Simulation summary

[TASK] monoclinic Al2GaScN4 (Cm): electron band mass = 0.32 m_0